{"compound": "rhombohedral Sn2AsPS6", "space_group": "R3", "method": "LAK", "remark": "doubtful", "mean electron effective mass [electron masses]": 0.86}
{"compound": "rhombohedral Al4NP3", "space_group": "R3m", "method": "rev-vdW-DF2", "mean electron effective mass [electron masses]": 0.19}
{"compound": "tetragonal Ca4BiTe2Br", "space_group": "I4/mmm", "method": "r2SCAN+D3(BJ)", "remark": "doubtful", "mean electron effective mass [electron masses]": 0.37}
{"compound": "RbKNaRhH6", "space_group": "P3m1", "method": "PBEsol", "mean electron effective mass [electron masses]": 0.87}
{"compound": "tetragonal Cs2TaOBr5", "space_group": "I4mm", "method": "PBEsol", "remark": "doubtful", "mean electron effective mass [electron masses]": 1.12}
{"compound": "tetragonal Na2GaAlO4", "space_group": "I-4", "method": "LDA", "mean electron effective mass [electron masses]": 0.38}
{"compound": "orthorhombic K2Cu2SSe", "space_group": "Amm2", "method": "TASK", "mean electron effective mass [electron masses]": 0.47}
{"compound": "orthorhombic Ag2ZnSiS2Se2", "space_group": "Fmm2", "method": "HSE12", "mean electron effective mass [electron masses]": 0.19}
{"compound": "monoclinic Mg6Te5S", "space_group": "Pm", "method": "vdW-DF-cx", "mean electron effective mass [electron masses]": 0.22}
{"compound": "monoclinic MgCdHgZnO4", "space_group": "Cm", "method": "r2SCAN", "remark": "doubtful: the gap is so narrow that the bands may be inverted", "mean electron effective mass [electron masses]": 0.09}
{"compound": "CsBaAs", "space_group": "P4/nmm", "method": "PBEsol", "mean electron effective mass [electron masses]": 0.27}
{"compound": "Cs2ZnGeCl6", "space_group": "Fm-3m", "method": "PBEsol+D3(BJ)", "mean electron effective mass [electron masses]": 0.30}
{"compound": "NiTa2O6", "space_group": "C2/m", "method": "r2SCAN", "remark": "doubtful", "mean electron effective mass [electron masses]": 5.62}
{"compound": "K3NbO4", "space_group": "I4/mmm", "method": "r2SCAN", "remark": "doubtful", "mean electron effective mass [electron masses]": 0.50}
{"compound": "Ga4BSb5", "space_group": "I-4", "method": "AM05", "mean electron effective mass [electron masses]": 0.03}
{"compound": "tetragonal K2Ca2SbBi", "space_group": "P4mm", "method": "PBEsol+D3(BJ)", "mean electron effective mass [electron masses]": 0.61}